aqueous [Hg(CH2N5)2(H2O)2] (distorted seesaw, singlet, ligand bound by 2 ring N; ligand, in any protonation state: 5-aminotetrazolate) was studied in ωB97M-V/SMD//B3LYP-D4 with no outer waters, where its lowest Wiberg bond order from Hg to the ligand's ring N equals 0.40 and its highest Wiberg bond order from Hg to the ligand's ring N equals 0.41.